Simulation summary

Compound  Symmetry  System  Theory  Average volume per atom [Å^3/atom]
ZrYS<sub>2</sub>  R-3m  at 6 GPa  GGA-PBE  18